ordered Sc₂S₁.₅Se₁.₅, nanosheet by RPBE -> IP 6.44 eV
monoclinic antimony(III) bromide (space group C2/m, no. 12), nanosheet, 1-layer slab by PBEsol+D3(BJ) -> IP 6.71 eV
barium monotelluride, (110) thin film, roughly 10 Å in thickness, outermost Ba sites occupied by Sr by DFT (LDA) -> IP 4.54 eV
WSeTe (space group P-3m1), sheet, 2 layers by HSE06@PBE (remark: doubtful) -> IP 5.47 eV
Sr2HfO4 (space group Pbam), (010) surface, 10.3 Å film by DFT-PBE -> IP 4.36 eV
Bi4SeTe5 (space group Pm), sheet, 1 layer by PBE0@PBE (remark: doubtful) -> IP 6.19 eV
MoSSe, nanosheet by DFT-PBEsol (remark: doubtful) -> IP 6.02 eV
rutile hafnium(IV) oxide, (001) face, d_slab = 4.9 Å by HSE06@PBE -> IP 6.02 eV
gallium monoarsenide, (110) face, d_slab = 10.2 Å by HSE06@PBE -> IP 5.28 eV [measured: ionisation energy 5.4 eV (single crystal, (110) face, cleaved surface, photoelectric yield spectra)]
rhombohedral Sb₂SeTe₂ (space group R3m, no. 160), nanosheet, 3-layer by HSEsol (remark: doubtful) -> IP 5.59 eV
orthorhombic As₂OSi₂ (space group Cmc2₁, no. 36), (010) face, d_slab = 12.6 Å by DFT-PBE -> IP 5.11 eV
ZrO2 (space group P42/nmc), (100) surface, 10.9 Å film by DFT-PBE (remark: doubtful: the cells may differ in a second way, such as a distortion that only some of them made, so their differences needn't come from the stated change) -> IP 5.93 eV
rhombohedral Sb₂Se₂Te (space group R3m, no. 160), nanosheet, 3-layer by DFT-HSE06 (remark: doubtful) -> IP 5.59 eV
orthorhombic ReS₃TeV (space group Pmn2₁, no. 31), nanosheet, 1-layer slab by PBE+D3(BJ) (remark: doubtful) -> IP 4.64 eV
Ga5P2As3 (space group R3m), (11-20) surface, 4.0 Å film by DFT-PBE -> IP 5.37 eV
Ga₃SSe₂, nanosheet by DFT-r2SCAN -> IP 6.25 eV